r²SCAN run on Be2Sn2PbTe5 (I4mm, #107) (remark: doubtful: the gap is so narrow that the bands may be crossed or inverted) finished: calculated smallest direct gap = 0.333 eV
HSE06+D3(BJ) run on C28H18N6 (P-1, #2), at a pressure of 1.5 GPa finished: calculated smallest direct gap = 0.491 eV
r²SCANh run on PbSnGe4Si10 (Amm2, #38), +1.5% biaxial strain in (010), no Poisson relaxation finished: calculated smallest direct gap = 1.014 eV
DD-r²SCANH run on Ba3SSe2 (Immm, #71), +1.5% shear deformation between [001] and [100] finished: calculated smallest direct gap = 3.652 eV
r²SCAN run on CdLaPSe (R-3m, #166) finished: calculated smallest direct gap = 1.107 eV
HSE run on Na3Ag3Sb2 (R-3m) finished: calculated smallest direct gap = 1.127 eV, median energy of the optical transitions = 2.816 eV
PBE0 run on PBr2 (P-1) finished: calculated smallest direct gap = 3.716 eV
r²SCAN run on Ti2Pt2InSb (I-42d) finished: calculated smallest direct gap = 0.930 eV
HSE run on ordered Mg0.25Hg0.75Te (Amm2, #38) finished: calculated smallest direct gap = 0.503 eV
rVV10 run on C5H4N2O3S2 (P-1, #2), at a pressure of 0.5 GPa finished: calculated smallest direct gap = 2.218 eV
HSE run on ordered In0.625Al0.125Ga0.25P0.125As0.875 (Pm, #6), -4.5% biaxial strain in (100), no Poisson relaxation finished: calculated smallest direct gap = 1.165 eV, energy relative to the unstrained cell = 56.19 meV/atom, mean in-plane stress, positive in tension = -8.742 GPa
GGA-PBEsol run on Bi2SrO6 (P-31m, #162), at a pressure of 7.5 GPa finished: calculated smallest direct gap = 1.649 eV
r²SCAN run on Y2CS (R-3m, #166) (remark: doubtful: the gap is so narrow that the bands may be crossed or inverted) finished: calculated smallest direct gap = 0.371 eV
GW (G0W0@r²SCAN) run on MgAl2O4 (R3m), -2.4% uniaxial strain along [11-20] finished: calculated smallest direct gap = 7.658 eV
DD-r²SCANH run on ordered Na0.8Cs0.2H (R-3m, #166) finished: calculated smallest direct gap = 4.342 eV
HSE06+D3(BJ) run on C28H22O2S4 (P21/c, #14), at a pressure of 3 GPa finished: calculated smallest direct gap = 1.848 eV